DFT results

[r2SCAN meta-GGA] Co2VO6 (space group P-31m): volumetric mass density = 5.63 g/cc, energy above the convex hull of competing phases = 82 meV per atom, cohesive energy = 5.09 eV/atom, DOS at the Fermi level = 0.56 per eV per atom
[r2SCAN meta-GGA] ScZrTa2Fe8 (space group P3m1): volumetric mass density = 9.27 g/cc, cohesive energy = 5.37 eV/atom, DOS at the Fermi level = 0.587 per eV per atom